Calculated properties

* Nd3Si2O8Cl [C2/c]: r²SCAN effective mass of holes at 19° to the ab-plane normal 2.9 mₑ, hole effective mass along the b axis 4.5 mₑ, hole eff. mass (19° from a) 10 mₑ